DFT results

Q: What does DFT (PBEsol) give for NiPbF6 (10-10) (#148) (6.0 Å film)?
A: The largest on-site spin moment is 1.659 μ_B.

Q: What does PET-OMAD-S (machine-learned potential) give for neutral V_Al (next to 8 Ru) in Ru4Al3B2 (#123) (36-atom cell, from the pure elements)?
A: The defect formation energy is 3.44 eV.

Q: What does vdW-DF2 give for a slab cut parallel to the (110) plane of CuAu5Sn4 (about 12 Å thick, with Ag for the outermost Sn)?
A: The D(E) averaged from about 0.2 eV below to about 0.2 eV above EF is 0.389 states/eV per atom.

Task: estimate the r2SCAN meta-GGA result for CsCrSe2 (#166).
Answer: magnetic moment 0.75 μB per atom